DFT results

orthorhombic Sc4AuGeC (Cmcm); DFT-r2SCAN; Fermi-level DOS including spin-orbit effects: 0.47 per eV per atom
tetragonal Hf5Ru4Au (P4/mmm); DFT-r2SCAN; Fermi-level DOS including spin-orbit effects: 0.32 per eV per atom
monoclinic Y5GeTe5 (C2/m); r²SCAN+rVV10; Fermi-level DOS including spin-orbit effects: 0.22 per eV per atom
Ba4Bi3CuO12 (I4/mmm); r²SCAN+U; Fermi-level DOS including spin-orbit effects: 0.06 per eV per atom